Computed values

Sr2ScNbO6 (#14)
functional: HSE06
formation energy from the elements: -3.24 eV atom⁻¹

NaLaOsH6 (#216), Ca on the Na site
functional: a hydrogen-like model (on r²SCAN's band mass)
remark: a hydrogen-like estimate
distance of the deepest charge transition level from the closer band edge, calculated with HSE06: 0.08 eV
EC − ED of the dopant (HSE06): 0.08 eV

GeSi2O6 (#5)
functional: r2SCAN
bulk modulus B: 42 GPa

BaNb2O6 (Pmc21)
functional: r²SCANh
magnetic moment per atom: 0.00 μB per atom

Ruddlesden–Popper Na2La2Ti3O10
functional: r2SCAN
formation energy from the elements: -3.29 eV atom⁻¹

MgZn2Se3 (Cc)
functional: r²SCAN+rVV10
bulk modulus B: 61 GPa

Cd2Sn2AsP3 (C2), neutral Cd vacancy, Cd-rich
functional: r²SCAN+rVV10
formation energy: 2.66 eV

ordered Cd0.8Zn0.2S (#82), temperature: 300, carriers: electrons, doping: 19
functional: r²SCAN's bands with HSE06's correction to the gap (with spin-orbit coupling)
calculated band gap with SOC: 2.25 eV

ordered CuIn0.5Al0.5Te2 (#82)
functional: DD-r²SCANH with spin-orbit coupling
energy by which the lowest direct gap exceeds the band gap with the DD-r2SCANH functional: 0.02 eV

CaPdF4 (I4/mcm)
functional: r2SCAN
formation energy from the elements: -2.82 eV atom⁻¹

La2NpO6 (#12)
functional: HSE06
calculated bandgap energy: 2.18 eV

Ba7Hg31 (#187)
functional: r2SCAN
ρ: 11.13 g/cm^3
energy above the convex hull of competing phases: 7 meV/atom
cohesive energy of the solid: 1.15 eV atom⁻¹
DOS at EF: 0.42 per eV per atom

CuAg5 (#123)
functional: r2SCAN
rigidity modulus: 31 GPa
E: 84 GPa

SrLaAuSi3(012) surface (#69)
functional: r2SCAN
work function Φ: 3.39 eV

Cd5Se4S (Cmc21)
functional: r²SCAN+rVV10
formation energy from the elements: -0.74 eV atom⁻¹

HgGaAlS4 (#82)
functional: r2SCAN
bulk modulus B: 43 GPa

Li6Nb2O7 (#2)
functional: HSE06
formation energy from the elements: -2.33 eV atom⁻¹

Cu2AlSe3 (#9)
functional: r2SCAN
formation energy from the elements: -0.57 eV atom⁻¹

SrEr2Se4(100) surface (#62)
functional: r²SCAN+rVV10
γ_surf: 0.68 J m⁻²

YSBr (#59)
functional: r²SCAN+D4
rigidity modulus: 16 GPa
E: 39 GPa

sidorenkite (sodium manganese carbonophosphate)
functional: r²SCAN+U+rVV10
max. atomic moment: 4.18 μ_B
magnetization: 0.00 T
magnetic energy difference ΔE = E_other − EFM (lowest-energy other order): -3 meV per magnetic atom

CeIrGa (#62)
functional: r2SCAN
calculated bandgap energy: 0.00 eV

NaInO2 (R-3m), neutral O vacancy
functional: r²SCAN with the RPA's correction
RPA-corrected oxygen vacancy formation energy: 4.89 eV

Fe6BP(20-1) surface (#5)
functional: BEEF-vdW, on RPBE's structures
ΔE_ads of O* (DFT, BEEF-vdW): -0.04 eV